DFT results

## AlCo (space group Pm3̄m, no. 221), randomly distributed O interstitials, 2.8 defects per 100 lattice sites
PBEsol results
remark: the interstitials may not be on their most stable site
RMS atomic displacement from lattice sites: 0.11 Å
largest principal strain against the perfect crystal at equal volume (in any cell, uncertain by up to 2 points): 0.7 %
average interstitial–Al coordination number: 3.6
average interstitial–Co coordination number: 2

## AlNi (space group Pm3̄m, no. 221), random substitution of aluminum by nickel, 12% of Al sites, equivalent to 6.1 per 100 total lattice sites
PBEsol results
RMS atomic displacement from lattice sites: 0.06 Å
largest principal strain against the perfect crystal at equal volume (in any cell, uncertain by up to 2 points): 0.9 %

## TiAl₃ (space group I4/mmm, no. 139), atomic site-swapping disorder, DO22 structure, LRO = 0.00, vs. 1 when fully ordered and 0 for random site occupancy
PBEsol results
remark: a cell changed shape, which a film might not allow
RMS atomic displacement from lattice sites: 0.08 Å
largest principal strain against the perfect crystal at equal volume (in any cell, uncertain by up to 2 points): 7.6 %

## Ta2N (space group P-3m1), randomly placed Al atoms on Ta sites, 12.1 per 100 lattice sites, or 18% of the Ta sites
PBEsol results
RMS atomic displacement from lattice sites: 0.07 Å
largest principal strain against the perfect crystal at equal volume (in any cell, uncertain by up to 2 points): 2.0 %

## NiSi (space group Pnma, no. 62), randomly distributed C interstitials, 3.1 per 100 host sites, initial site from a DFT search
PBEsol results
remark: the interstitials may not be on their most stable site
RMS atomic displacement from lattice sites: 0.15 Å
largest principal strain against the perfect crystal at equal volume (in any cell, uncertain by up to 2 points): 2.4 %
average interstitial–Si coordination number: 2.8
average interstitial–Ni coordination number: 3

## Cu (space group Fm-3m), randomly placed Si atoms on Cu sites, 5.8 per 100 lattice sites
PBEsol results
RMS atomic displacement from lattice sites: 0.03 Å
largest principal strain against the perfect crystal at equal volume (in any cell, uncertain by up to 2 points): 0.2 %

## NiSi2 (space group Fm-3m), randomly placed P atoms on Si sites, 5.8 per 100 lattice sites, or 9% of the Si sites
PBEsol results
RMS atomic displacement from lattice sites: 0.03 Å
largest principal strain against the perfect crystal at equal volume (in any cell, uncertain by up to 2 points): 0.4 %

## ZrN (space group Fm3̄m, no. 225), randomly distributed N vacancies, 12% of N sites, equivalent to 5.8 per 100 total lattice sites
PBEsol results
RMS atomic displacement from lattice sites: 0.04 Å
largest principal strain against the perfect crystal at equal volume (in any cell, uncertain by up to 2 points): 0.2 %

## HfN (space group Fm-3m), randomly placed S atoms on N sites, 12.0 per 100 lattice sites, or 24% of the N sites
PBEsol results
RMS atomic displacement from lattice sites: 0.19 Å
largest principal strain against the perfect crystal at equal volume (in any cell, uncertain by up to 2 points): 0.6 %

## TiN (space group Fm-3m), randomly placed C atoms on N sites, 12.0 per 100 lattice sites, or 24% of the N sites
PBEsol results
RMS atomic displacement from lattice sites: 0.02 Å
largest principal strain against the perfect crystal at equal volume (in any cell, uncertain by up to 2 points): 0.1 %